First-principles data

Compound, Theory, Remark, "Common logarithm of the rate constant of the back reaction in s⁻¹ per site, at 300 °C and unit coverages"
reaction MoH((CH3)3CN)2Cl* + H* → Mo((CH3)3CN)2Cl* + H2* on Mo(110), harmonic transition-state theory on rev-vdW-DF2, "this method missed its lab check on barriers; probably too high; only an estimate, as no saddle converged; further bonds break past the saddle", 12.8